First-principles data

Task: estimate the DFT-PBE result for HfVSi4 (Amm2) (at 20 GPa).
Answer: distance from vanadium to the furthest atom in its first coordination sphere 2.608 Å and dilatation ΔV/V -11.11 %

Task: estimate the DFT-PBEsol result for Ru2B3 (P63/mmc).
Answer: formation energy from the elements -0.4 eV atom⁻¹

Task: estimate the DFT (r2SCAN) result for SnSi2CGe2 (Cm) (+2.4% biaxial strain in the (001) plane) (remark: doubtful).
Answer: density of states within about 0.2 eV of the Fermi energy 0.108 states/eV per atom

Q: What does DFT-PBE give for RuIr (Pm-3m) (remark: doubtful)?
A: The magnetic moment per atom is 0.6 μB/atom.

Task: estimate the DFT-PBEsol result for Sr2SnTiO6 (P4/mmm) (started as P4/mmm).
Answer: V/N 13 Å³/atom

Q: What does DFT-PBE give for Ga2MoO6 (P42/mnm)?
A: The bulk modulus is 187 GPa.

Q: What does DFT-PBEsol give for MgCdZnTe3 (P3m1)?
A: The V/N is 25 Å³/atom.

Q: What does DFT-PBEsol give for trimolybdenum silicide (Fm-3m) (remark: doubtful: it includes the strain energy of another functional's geometry)?
A: The formation energy from the elements is -0.1 eV atom⁻¹.
As measured, Mo3Si (cubic, Pm-3n) has a formation enthalpy of -116.5 kJ/mol.